Ta₂W₂Mo in R3m, No. 160, Ag_Mo defect, 1 in every 7 substituted by DFT-PBEsol → a 4.524 angstrom, c lattice constant 13.81 angstrom, mean dopant-site bond length (CN = 8) 2.788 angstrom, relative change in mean atomic volume 0.398 %
ZnSnBr₆ in R3, No. 146 by PBE+D3(BJ) → a 6.587 angstrom, c lattice constant 18.77 angstrom, ρ_calc 4.686 g/cc, mean nearest-neighbour (NN) spacing 2.630 angstrom, average spacing between adjacent layers 6.257 angstrom
α-beryllium bromide, B_Be defect, 25% B-doped by PBE+D3(BJ) → a 5.779 angstrom, lattice constant b 9.894 angstrom, c lattice constant 5.620 angstrom, relative change in mean atomic volume 0.907 %
ordered Hf₀.₂₅Ti₀.₇₅N in P4/mmm, No. 123 by DFT-PBE → a 3.075 angstrom, c lattice constant 8.657 angstrom
MgGeN₂ (magnesium germanium nitride) in P3m1, No. 156, O_N defect (next to 1 Ge), (0001) biaxial strain ε_∥ = +1.6% (ordered-cell indexing), 1 of 18 sublattice sites by DFT-PBEsol → a 3.260 angstrom, c lattice constant 5.313 angstrom, ⟨d_NN⟩ at the dopant site 1.841 angstrom, relative change in mean atomic volume -0.246 %
Ga₄TeSeS₂ in P3m1, No. 156, Sb_Se defect, 1 in every 4 substituted by PBE+D3(BJ) → a 3.785 angstrom, c lattice constant 15.78 angstrom, mean dopant-site bond length (CN = 3) 2.609 angstrom, relative change in mean atomic volume 0.075 %
ordered W₀.₅Mo₀.₅O₃ in P4mm, No. 99, N_O defect (next to 1 W), 8.33% N-doped by DFT-PBEsol → a 5.322 angstrom, c lattice constant 3.967 angstrom, ⟨d_NN⟩ at the dopant site 1.808 angstrom, relative change in mean atomic volume 0.763 %
Hf2N2S in P-3m1, V substituting for Hf, 1 in 12 by DFT-r2SCAN → a 3.550 angstrom, c lattice constant 6.391 angstrom, mean dopant-site bond length (CN = 4) 1.957 angstrom, relative change in mean atomic volume -1.207 %
Ga₃AlP₃As in Cm, No. 8 by DFT-PBE → a 13.05 angstrom, lattice constant b 3.935 angstrom, c lattice constant 6.812 angstrom, ρ_calc 3.897 g/cc, mean nearest-neighbour (NN) spacing 2.391 angstrom, ∠(a, c) of the conventional cell 100.0 deg
4H-tin disulfide in P6₃mc, No. 186 by PBE+D3(BJ) → a 3.663 angstrom, c lattice constant 11.61 angstrom, ρ_calc 4.500 g/cc, mean nearest-neighbour (NN) spacing 2.579 angstrom, average spacing between adjacent layers 5.807 angstrom; vs experiment: a = 3.65, c = 11.8 Å (berndtite-4H); SnS2 (hexagonal, P-3m1): density 4.5 g/cm³
Mn2AlB2 MAB phase in Cmmm, C substituting for B, 1 in 10 by DFT-PBE → a 2.865 angstrom, lattice constant b 11.17 angstrom, c lattice constant 2.837 angstrom, mean dopant-site bond length (CN = 2) 1.682 angstrom, relative change in mean atomic volume 0.196 %
ZrWSi in P31m, No. 157 by DFT-r2SCAN → a 7.046 angstrom, c lattice constant 3.508 angstrom